{"formula": "Ba3Pt2Zn3", "sg": "Cmcm", "xc": "Meep, on r2SCAN", "wire-grid extinction ratio at 193 nm [dB]": 8.7, "wire-grid transmittance at 193 nm [%]": 21}
{"formula": "CdAsP", "sg": "I212121, no. 24", "xc": "DFT-r2SCAN", "calculated least direct gap [eV]": 1.43}
{"formula": "SnTl2Sb2S6", "sg": "P-3, no. 147", "xc": "HSE06 with spin-orbit coupling where it matters, averaged at 300 K", "mean hole mass in HSE06 [mₑ]": 1.51}
{"formula": "Zr3O", "sg": "R32", "xc": "r2SCAN, for the best-conducting or the mean polarisation", "remark": "above a zero of ε1 at 0.27 eV that is too damped to count", "energy of the lowest plasmon for the best-conducting or the mean polarisation [eV]": 14.81}
{"formula": "Ta3YO9", "sg": "P21/m, no. 11", "xc": "DFT-HSE06", "calculated least direct gap [eV]": 4.28, "density [g/cm³]": 8.52, "energy above competing phases [meV/atom]": 6}
{"formula": "Ba4Te2I3", "sg": "P-3m1", "xc": "r2SCAN, for the best-conducting or the mean polarisation", "photon energy at which transitions between bands give an ε2 of 1 for the best-conducting or the mean polarisation [eV]": 0.65, "energy of the lowest plasmon for the best-conducting or the mean polarisation [eV]": 1.20}
{"formula": "ZrSc2N3(10-1) surface", "sg": "C2/m, no. 12", "xc": "DFT-r2SCAN", "work function [eV]": 2.09}
{"formula": "chalcopyrite MgGeSb2", "xc": "AMSET without the carriers' screening of phonons (r2SCAN's bands fitted to HSE06's, with spin-orbit coupling)", "share of polar phonons in the pure crystal's scattering of holes at 300 K [%]": 92, "ratio of the best axis's peak power factor with holes at 300 K by AMSET to the worst axis's at that doping": 1.4, "peak power factor with holes at 300 K by AMSET along the best axis [μW/(cm K²)]": 18.0, "conductivity with 10¹⁹ holes per cm³ at 300 K by AMSET [S/cm]": 350, "mobility with 10¹⁹ holes per cm³ at 300 K by AMSET [cm²/(V s)]": 219}